Simulation summary

Compound & Space group & Method & Mean distance from the Ru site to its 14 nearest neighbours [Å] \\
\hline
Mo1 Ru1 Ti2 & P2/m & DFT (PBE) & 2.889 \\